Calculated properties

- AuSbTe3 (P21/m): r2SCAN+rVV10 net spin moment 0.00 μ_B/atom
- Ca$_{2}$CoO$_{4}$ (Pnma): r²SCAN net spin moment 0.00 μ_B/atom
- Cu$_{3}$O$_{3}$Y (P2/c): r²SCAN volume per atom 13.6 Å3/atom
- Fe$_{3}$Mn$_{4}$S$_{7}$ (Pmmn): GGA-PBEsol compression modulus 22 GPa
- BrH$_{4}$Mn$_{2}$Rh (P$\bar{4}$m2): r2SCAN+rVV10 volume per atom 14.3 Å3/atom
- Cr$_{2}$NZn (P6$_{3}$/mmc): r²SCAN volume per atom 11.6 Å3/atom
- NbMn3Al8 (Pmmm): r²SCAN volume per atom 14.6 Å3/atom
- BrLiMnS (Pmn2$_{1}$): r2SCAN+U+rVV10 compression modulus 37 GPa
- O$_{6}$Tl$_{2}$U (P321): r2SCAN+rVV10 D$_{calc}$ 9.51 g/cm3, ΔE vs. competing phases 70 meV per atom, E$_{coh}$ 4.93 eV per atom
- Mn2NF (Cmmm): r²SCAN D$_{calc}$ 5.05 g/cm3, ΔE vs. competing phases 114 meV per atom, E$_{coh}$ 4.37 eV per atom, density of states at the Fermi energy 0.25 per eV per atom
- rutile MnO$_{2}$, element: Mn: PBEsol+U+V (U and V by linear response) largest atomic magnetic moment from PBEsol+U+V 2.67 μB
- IrLuO$_{4}$ (Pnnm): PET-OMat, harmonic, on a structure that the potential relaxed and DFT didn't lowest Γ-point optical phonon frequency from a machine-learned potential (negative if imaginary) 67 cm-1, highest zone-centre mode wavenumber from an ML force field neglecting LO/TO splitting 670 cm-1, lowest phonon frequency at cell-doubling wavevectors from a machine-learning potential (negative if imaginary) 36 cm-1, largest imaginary phonon frequency from a machine-learning potential (given as negative, 0 if none) 0 cm-1, maximum phonon frequency (machine-learning potential) 671 cm-1, average phonon frequency from a machine-learning interatomic potential 341 cm-1
- C$_{6}$MoTi$_{5}$ (C2/m): r2SCAN+DMFT at 600 K with a fixed double counting, paramagnetic DMFT bandgap E$_{g}$ in the PM phase 0.0 eV, ratio of the DMFT effective mass to the band mass 1.08, maximum root-mean-square z component of the instantaneous local moment in DMFT 1.72 μB, maximum persistent local moment μ$_{loc}$ (one Cartesian component, paramagnetic DMFT) 0.12 μB
- BaGe$_{2}$O$_{4}$ (P$\bar{1}$): r²SCAN formation energy per atom -2.16 eV per atom
- Ga$_{2}$SnTe (I$\bar{4}$2d): r2SCAN+rVV10 D$_{calc}$ 5.43 g/cm3, ΔE vs. competing phases 41 meV per atom, E$_{coh}$ 3.18 eV per atom
- CoPd (Cmcm), (021) face: r²SCAN E$_{surf}$ 1.88 J m⁻²